First-principles data

crystal; system; method; remark; result
gas-phase abstraction Ru(CH2CHCHCH2)(PhEt) + Cl → Ru(cyclo[C(CHCH3)CHCHCHCHCH])(CH2CHCHCH2) + HCl; PhEt: ethylbenzene; PBE0-D3(BJ)//ωB97X-D3(BJ); "the same calculation in ωB97M-V missed its lab check on activation energies; the saddle lies below the separated products"; ΔH‡ (298 K, doublet path, vs. separated reactants) -71.1 kJ mol⁻¹
bare a-InGaZnO4 surface; "surface Zn atom (bonded to 3 O, and to N of the adsorbate; 1.6 Å below the adsorbate-free surface's top heavy atom) beside intact adsorbed HNMe2, coverage 0.86 per nm²"; r²SCAN on r²SCAN+rVV10 geometries; one small patch, and a learned potential made the glass; "Bader effective charge of zinc in the ground state 1.27 e; Bader charge on Zn in the core-hole state, including the charge of the hole 1.86 e"
anatase TiO2:Sr (1 Sr replacing Ti, 1 O vacancy, 8-formula-unit cell); lowest arrangement found, stress-free, space group P1; r²SCAN+rVV10; "not checked against measurements; the anatase cell is probably only metastable; the anatase cell is partly reconstructed"; "ECoN(Sr) 6.4; largest Sr displacement magnitude u_max from ideal positions 0.76 Å; largest O displacement magnitude u_max from ideal positions 1.41 Å"
wurtzite AlN with La on 33.3% of the cation sites; (0001) film at +1% biaxial strain, one quasi-random Al32La16N48 cell; DFT-LDA; not checked against measurements; "lattice constant a 3.381 Å; lattice parameter c 5.301 Å"